Simulation summary

Within r2SCAN, B27 titanium monosilicide is found to have a density of states N(E) averaged over approximately EF ± 0.2 eV of 0.275 states/eV per atom.
Within revPBE, KSnAs (P63/mmc) (remark: doubtful) is found to have a density of states N(E) averaged over approximately EF ± 0.2 eV of 0.525 states/eV per atom.
Nb2CN (Pmm2) (+2% (100) biaxial strain) was studied in PBEsol, where its density of states N(E) averaged over approximately EF ± 0.2 eV equals 0.585 states/eV per atom and its mean carrier speed at the Fermi energy equals 3.470 10⁵ m/s.
Within PBE, K2Br3 (R-3c) (pressure: 4 GPa) (remark: doubtful) is found to have a density of states N(E) averaged over approximately EF ± 0.2 eV of 0.638 states/eV per atom.
WMoN2 (P-3m1) was studied in r2SCAN, where its density of states N(E) averaged over approximately EF ± 0.2 eV equals 0.416 states/eV per atom and its mean carrier speed at the Fermi energy equals 7.682 10⁵ m/s.
RuPBr (P-6m2) (at 0.5 GPa) was studied in LDA, where its density of states N(E) averaged over approximately EF ± 0.2 eV equals 1.030 states/eV per atom, its spin polarization P close to the Fermi level equals -16.68 % and its maximum atom-resolved spin moment equals 1.405 μ_B.
Pb2CGe (P-4m2) was studied in r2SCAN, where its density of states N(E) averaged over approximately EF ± 0.2 eV equals 0.309 states/eV per atom.
Within revPBE, cubic double perovskite Ba2CaOsO6 (pressure: 12 GPa) is found to have a density of states N(E) averaged over approximately EF ± 0.2 eV of 0.463 states/eV per atom, a spin polarization P close to the Fermi level of 78.01 % and a maximum atom-resolved spin moment of 0.965 μ_B.
Within PBEsol, Pd2B (I4/mcm) is found to have a density of states N(E) averaged over approximately EF ± 0.2 eV of 0.390 states/eV per atom.
SiSn (P3m1) (-2% (11-20) biaxial strain) was studied in PBEsol, where its density of states N(E) averaged over approximately EF ± 0.2 eV equals 0.171 states/eV per atom, its ΔE vs. the undeformed cell equals 6.963 meV atom⁻¹ and its mean in-plane stress σ∥ (positive = tensile) equals -2.128 GPa.
TaRuRhCo (Pmmm) was studied in LDA, where its density of states N(E) averaged over approximately EF ± 0.2 eV equals 0.967 states/eV per atom and its mean carrier speed at the Fermi energy equals 3.680 10⁵ m/s.
PbGe (I-4m2) was studied in PBE, where its density of states N(E) averaged over approximately EF ± 0.2 eV equals 0.494 states/eV per atom.
Sc4Te (P-421c) was studied in r2SCAN, where its density of states N(E) averaged over approximately EF ± 0.2 eV equals 0.860 states/eV per atom.
TiVGeSi3 (C2) (-1.6% strain applied along the [001] axis) was studied in PBE, where its density of states N(E) averaged over approximately EF ± 0.2 eV equals 0.343 states/eV per atom, its ΔE vs. the undeformed cell equals 3.729 meV atom⁻¹ and its uniaxial stress σ (positive in tension) equals -5.315 GPa.
Within LDA, HfNiGe2 (Pmc21) (+1% biaxial strain in the (001) plane) is found to have a density of states N(E) averaged over approximately EF ± 0.2 eV of 0.567 states/eV per atom.
CuAu3 (Pm-3m) was studied in SCAN (remark: doubtful), where its density of states N(E) averaged over approximately EF ± 0.2 eV equals 0.315 states/eV per atom and its mean carrier speed at the Fermi energy equals 8.375 10⁵ m/s.
Within PBE, CdAs (Fm-3m) is found to have a density of states N(E) averaged over approximately EF ± 0.2 eV of 0.590 states/eV per atom, a mean carrier speed at the Fermi energy of 8.657 10⁵ m/s and a total-energy difference E − E_Pbca of 199.4 meV atom⁻¹.
Within PBE, TiSnTe4 (P2/m) is found to have a density of states N(E) averaged over approximately EF ± 0.2 eV of 0.502 states/eV per atom.
AgSbPCl (Amm2) was studied in r²SCAN+rVV10, where its density of states N(E) averaged over approximately EF ± 0.2 eV equals 0.184 states/eV per atom.
Within PBEsol, GaInZr2N4 (Cmmm) (lattice parameters set to ScInZr2N4 values) is found to have a density of states N(E) averaged over approximately EF ± 0.2 eV of 0.256 states/eV per atom.
Within r2SCAN, Co4C2AsCl (P-6m2) (at 2 GPa) is found to have a density of states N(E) averaged over approximately EF ± 0.2 eV of 0.391 states/eV per atom.
Within WC, HfTiN2 (P-6m2) is found to have a density of states N(E) averaged over approximately EF ± 0.2 eV of 0.615 states/eV per atom, a mean carrier speed at the Fermi energy of 2.917 10⁵ m/s, a spin polarization P close to the Fermi level of 13.93 % and a maximum atom-resolved spin moment of 0.483 μ_B.
In the lab, CoPd (phase not stated) shows an ordered moment of 1.97 μB (for Co, neutron diffraction). Within PBEsol, CoPd (R-3m) is found to have a density of states N(E) averaged over approximately EF ± 0.2 eV of 1.097 states/eV per atom, a mean carrier speed at the Fermi energy of 3.546 10⁵ m/s, a spin polarization P close to the Fermi level of -74.01 % and a maximum atom-resolved spin moment of 1.882 μ_B.
TiWVC2 (R3m) (+1.2% (0001) biaxial strain) was studied in LDA, where its density of states N(E) averaged over approximately EF ± 0.2 eV equals 0.441 states/eV per atom.
Within PBEsol, Cd2AsF (P-6m2) is found to have a density of states N(E) averaged over approximately EF ± 0.2 eV of 0.131 states/eV per atom.
AgCu2AuSn2 (I4mm) (pressure: 3 GPa) was studied in LDA, where its density of states N(E) averaged over approximately EF ± 0.2 eV equals 0.304 states/eV per atom.
silver (Fm-3m) was studied in r²SCAN+rVV10, where its density of states N(E) averaged over approximately EF ± 0.2 eV equals 0.255 states/eV per atom and its mean carrier speed at the Fermi energy equals 14.78 10⁵ m/s.
Within PBE, Ni2CuSn (R3m) (-2% (0001) biaxial strain) is found to have a density of states N(E) averaged over approximately EF ± 0.2 eV of 0.441 states/eV per atom.
ZrTiSe4 (P-3m1) (lattice parameters set to ZrTiS4 values) was studied in LAK, where its density of states N(E) averaged over approximately EF ± 0.2 eV equals 0.153 states/eV per atom.
AgAl (Cmmm) (pressure: 5 GPa) was studied in r2SCAN, where its density of states N(E) averaged over approximately EF ± 0.2 eV equals 0.239 states/eV per atom and its mean carrier speed at the Fermi energy equals 10.68 10⁵ m/s.
Li2Sb2O3Te3 (R3) was studied in PBEsol, where its density of states N(E) averaged over approximately EF ± 0.2 eV equals 0.101 states/eV per atom.
Within BLYP, Th2Cu (I4/mcm) (remark: doubtful) is found to have a density of states N(E) averaged over approximately EF ± 0.2 eV of 1.167 states/eV per atom.